Computed values

DFT-r2SCAN gives Ti3Sn7O20 [Cmmm] a sulfurization energy using H₂S of -0.15 eV per H₂S.